Simulation summary

Q: What does TPSS give for alpha-MoB2 in P6/mmm?
A: The density of states N(E) averaged over approximately EF ± 0.4 eV is 0.493 states/eV per atom.

Q: What does r2SCAN give for Au4Pd in Immm, orthorhombic?
A: The density of states N(E) averaged over approximately EF ± 0.4 eV is 0.323 states/eV per atom.

Task: estimate the LDA result for MoNbS4 in R3m, rhombohedral (2/2 superlattice).
Answer: density of states N(E) averaged over approximately EF ± 0.4 eV 0.371 states/eV per atom

Task: estimate the r²SCAN+rVV10 result for PdTi3 in Pm-3n, cubic.
Answer: density of states N(E) averaged over approximately EF ± 0.4 eV 1.251 states/eV per atom

Task: estimate the r2SCAN result for AgAuAl2 in Pm (3 + 3 superlattice).
Answer: density of states N(E) averaged over approximately EF ± 0.4 eV 0.207 states/eV per atom

Q: What does r²SCAN+rVV10 give for RhY in P63/mmc, hexagonal?
A: The density of states N(E) averaged over approximately EF ± 0.4 eV is 0.399 states/eV per atom.

Q: What does HSE06 give for HgCdNd2 in P4/mmm, tetragonal (1/1 superlattice) (remark: doubtful: the cells may be in different spin or electronic states, so their differences needn't come from the stated change)?
A: The density of states N(E) averaged over approximately EF ± 0.4 eV is 0.665 states/eV per atom, the spin polarization near the Fermi level is 17.66 % and the largest local magnetic moment (spin contribution) is 3.341 μB.

Q: What does r²SCAN+rVV10 give for TaMoCu3Ni3 in P-6m2 (1 + 1 superlattice)?
A: The density of states N(E) averaged over approximately EF ± 0.4 eV is 1.008 states/eV per atom.

Task: estimate the LDA result for TiPtCuAu in I-4m2.
Answer: density of states N(E) averaged over approximately EF ± 0.4 eV 0.785 states/eV per atom, largest local magnetic moment (spin contribution) 0.000 μB and spin polarization near the Fermi level 6.31 %

Q: What does PBEsol give for Sn2Cd2Ir in Aea2, orthorhombic (1/1 superlattice)?
A: The density of states N(E) averaged over approximately EF ± 0.4 eV is 0.519 states/eV per atom.

Q: What does PBEsol give for alpha-VIr in Cmmm?
A: The density of states N(E) averaged over approximately EF ± 0.4 eV is 0.752 states/eV per atom.

Q: What does r2SCAN give for PtPdMo in Cmmm, orthorhombic (1/1 superlattice)?
A: The density of states N(E) averaged over approximately EF ± 0.4 eV is 0.723 states/eV per atom, the polycrystalline shear modulus in the Voigt-Reuss-Hill approximation is 107.6 GPa, the E_VRH is 281.3 GPa, the Poisson's ratio (Hill) is 0.307, the longitudinal sound velocity vl (polycrystalline) is 5.148 km s⁻¹ and the vt (polycrystal) is 2.715 km s⁻¹.

Q: What does OFR2 give for VNbLaSi2C in P4/mmm, tetragonal (1/1 superlattice)?
A: The density of states N(E) averaged over approximately EF ± 0.4 eV is 0.601 states/eV per atom.

Task: estimate the PBEsol+D3(BJ) result for CdO in Fm-3m.
Answer: density of states N(E) averaged over approximately EF ± 0.4 eV 0.276 states/eV per atom

Task: estimate the r2SCAN result for B2 RhMn.
Answer: density of states N(E) averaged over approximately EF ± 0.4 eV 0.803 states/eV per atom, spin polarization near the Fermi level 64.14 % and largest local magnetic moment (spin contribution) 3.778 μB
Experimentally, RhMn (tetragonal CuAu (L1_0) type, P4/mmm) has an ordered moment of 2.3 μB (for Mn, 77 K, neutron diffraction).

Q: What does optB88-vdW give for Pd2Mo in I4/mmm, tetragonal?
A: The density of states N(E) averaged over approximately EF ± 0.4 eV is 0.777 states/eV per atom.